Crystal & Symmetry & Theory & DOS(E$_{F}$) [per eV per atom] \\
\hline
AgMg8Cd7Te16 & Pm & r2SCAN & 0.29 \\
Ti$_{12}$Si$_{17}$As$_{7}$ & Amm2 & r2SCAN & 0.22 \\